First-principles data

Ta₂Mo₂O₁₁ in R3̄m, nanosheet, 1-layer slab; HSE06@PBE; ionization energy: 9.79 eV